Computed values

L12 HfPt3 (space group Pm-3m) / PET-OMAD-S (machine-learned potential) / Γ-point frequency of the computational cell's topmost phonon branch 173.3 cm^-1
VS2IBr (space group P-1, No. 2) / r2SCAN+D3(BJ) (remark: doubtful) / hole conductivity effective mass (directional harmonic mean) 2.536 m₀
IrNi2MgB (space group P4/mmm, No. 123) / optB86b-vdW / electronic density of states near the Fermi level (within about 0.2 eV) 0.211 states/eV per atom
MgCdSn2Sb4 (space group I-4) / HSE / computed band gap 0.59 eV